A surface Zn atom (bonded to 3 O, and to O of the adsorbate; 1.3 Å below the adsorbate-free surface's top heavy atom) beside reacted H2O2 (split into HO2 (on Zn) and H (on O)) on clean a-InGaZnO4 slab (adsorbed at an areal density of 0.86/nm²) was studied in PBEsol ΔSCF on r²SCAN+rVV10 geometries (remark: its lab check passed, but had no case like this; one small patch, and a learned potential made the glass; its calibration, in a metal, may not carry over; other products may be lower), where its zinc 2p3/2 ionisation energy referred to the adsorbate-free surface's vacuum level after calibration against a single measured line equals 1027.63 eV.